| compound | space group | method | result |
|---|---|---|---|
| Co3NiB4 | Pm | PET-OMat-S (machine-learned potential) | modulus of rigidity (Hill average) 133.7 GPa; Hill-averaged Young's modulus 346.8 GPa; highest Gamma-point phonon wavenumber of the calculated cell 709.5 cm^-1; mixing enthalpy with respect to Pnma CoB and Pnma NiB -8.357 meV atom⁻¹; Poisson's ratio ν_H in the Hill approximation 0.296; longitudinal sound velocity v_l (polycrystalline) 7.903 km s⁻¹ |
| GaRhIr5Mo | Pmmm | PET-MAD-S 1.6 (machine-learned potential) | modulus of rigidity (Hill average) 147.9 GPa; Hill-averaged Young's modulus 374.9 GPa; highest Gamma-point phonon wavenumber of the calculated cell 212.7 cm^-1; mixing enthalpy with respect to P4/mmm MoRh6Ga and P4/mmm MoIr6Ga -12.54 meV atom⁻¹; Poisson's ratio ν_H in the Hill approximation 0.267; longitudinal sound velocity v_l (polycrystalline) 5.098 km s⁻¹ |
| IrY2LaO7 | Cmcm | SevenNet-0 (machine-learned potential) | modulus of rigidity (Hill average) 62.07 GPa; Hill-averaged Young's modulus 162.0 GPa; highest Gamma-point phonon wavenumber of the calculated cell 613.2 cm^-1; Poisson's ratio ν_H in the Hill approximation 0.305; longitudinal sound velocity v_l (polycrystalline) 5.671 km s⁻¹; transverse acoustic velocity v_T in polycrystalline form 3.006 km s⁻¹ |
| Mo2Sb3 | C2/m | PET-MAD-S 1.6 (machine-learned potential) | modulus of rigidity (Hill average) 57.36 GPa; Hill-averaged Young's modulus 131.1 GPa; Poisson's ratio ν_H in the Hill approximation 0.143; longitudinal sound velocity v_l (polycrystalline) 4.010 km s⁻¹; transverse acoustic velocity v_T in polycrystalline form 2.589 km s⁻¹; Debye temperature derived from elastic moduli 303.6 K |
| AuAsO3 | C2/m | PBEsol | modulus of rigidity (Hill average) 40.82 GPa; Hill-averaged Young's modulus 109.0 GPa; Poisson's ratio ν_H in the Hill approximation 0.335; longitudinal sound velocity v_l (polycrystalline) 4.467 km s⁻¹; transverse acoustic velocity v_T in polycrystalline form 2.224 km s⁻¹; Debye temperature derived from elastic moduli 317.0 K |
| Zr6N2O | Pnnm | MACE-MPA-0 (machine-learned potential) | modulus of rigidity (Hill average) 78.37 GPa; Hill-averaged Young's modulus 202.8 GPa; Poisson's ratio ν_H in the Hill approximation 0.294; longitudinal sound velocity v_l (polycrystalline) 6.304 km s⁻¹; transverse acoustic velocity v_T in polycrystalline form 3.404 km s⁻¹; Debye temperature derived from elastic moduli 447.7 K |
| In3Rh2La3 | C2/m | PET-OMAD-S (machine-learned potential) | modulus of rigidity (Hill average) 31.43 GPa; Hill-averaged Young's modulus 81.61 GPa; Poisson's ratio ν_H in the Hill approximation 0.298; longitudinal sound velocity v_l (polycrystalline) 3.696 km s⁻¹; transverse acoustic velocity v_T in polycrystalline form 1.982 km s⁻¹; Debye temperature derived from elastic moduli 225.1 K |
| SrCaCr2O8 | I-4m2 | PET-MAD-S 1.6 (machine-learned potential) | modulus of rigidity (Hill average) 26.01 GPa; Hill-averaged Young's modulus 69.56 GPa; elastic constant C11 136.4 GPa; elastic constant C12 21.14 GPa; elastic constant C13 40.43 GPa; elastic constant C33 172.1 GPa |
| Al3GaInP5 | Imm2 | MACE-MPA-0+D3(BJ) (machine-learned potential) | modulus of rigidity (Hill average) 40.18 GPa; Hill-averaged Young's modulus 105.2 GPa; Poisson's ratio ν_H in the Hill approximation 0.309; empirically estimated Vickers hardness 6.068 GPa; longitudinal sound velocity v_l (polycrystalline) 6.659 km s⁻¹; transverse acoustic velocity v_T in polycrystalline form 3.498 km s⁻¹ |
| RhCu2Se4 | P2/m | PET-OMat-S (machine-learned potential) | modulus of rigidity (Hill average) 29.58 GPa; Hill-averaged Young's modulus 77.91 GPa; Poisson's ratio ν_H in the Hill approximation 0.317; longitudinal sound velocity v_l (polycrystalline) 4.078 km s⁻¹; transverse acoustic velocity v_T in polycrystalline form 2.111 km s⁻¹; Debye temperature derived from elastic moduli 261.3 K |
| Sn6SiO8 | F-43m | MACE-MPA-0 (machine-learned potential) | modulus of rigidity (Hill average) 11.02 GPa; Hill-averaged Young's modulus 28.85 GPa; elastic constant C11 32.31 GPa; elastic constant C12 21.56 GPa; elastic constant C44 17.76 GPa; Poisson's ratio ν_H in the Hill approximation 0.309 |
| MgYCuP2 | P3m1 | PET-OMat-S (machine-learned potential) | modulus of rigidity (Hill average) 40.13 GPa; Hill-averaged Young's modulus 100.4 GPa; elastic constant C11 157.0 GPa; elastic constant C12 47.21 GPa; elastic constant C13 44.64 GPa; elastic constant C33 68.79 GPa |
| Ga4In4As3Sb5 | Cm | PET-OMat-S (machine-learned potential) | modulus of rigidity (Hill average) 24.87 GPa; Hill-averaged Young's modulus 62.78 GPa; Poisson's ratio ν_H in the Hill approximation 0.262; empirically estimated Vickers hardness 3.755 GPa |
| Hg3CdS2Te2 | Amm2 | PET-MAD-S 1.6 (machine-learned potential) | modulus of rigidity (Hill average) 12.55 GPa; Hill-averaged Young's modulus 34.50 GPa; Poisson's ratio ν_H in the Hill approximation 0.375; longitudinal sound velocity v_l (polycrystalline) 2.983 km s⁻¹; transverse acoustic velocity v_T in polycrystalline form 1.335 km s⁻¹; Debye temperature derived from elastic moduli 143.6 K |
| Pd2PtIrCo4Si4 | I-42m | MACE-MPA-0 (machine-learned potential) | modulus of rigidity (Hill average) 61.47 GPa; Hill-averaged Young's modulus 164.5 GPa; highest Gamma-point phonon wavenumber of the calculated cell 344.1 cm^-1; mixing enthalpy with respect to P-4m2 Co2PtPdSi2 and P-4m2 Co2IrPdSi2 -2.633 meV atom⁻¹; Poisson's ratio ν_H in the Hill approximation 0.338; longitudinal sound velocity v_l (polycrystalline) 5.149 km s⁻¹ |
| Pd8PtAs2 | C2/m | MACE-MPA-0 (machine-learned potential) | modulus of rigidity (Hill average) 31.87 GPa; Hill-averaged Young's modulus 89.12 GPa; Poisson's ratio ν_H in the Hill approximation 0.398; longitudinal sound velocity v_l (polycrystalline) 4.044 km s⁻¹; transverse acoustic velocity v_T in polycrystalline form 1.663 km s⁻¹; Debye temperature derived from elastic moduli 223.9 K |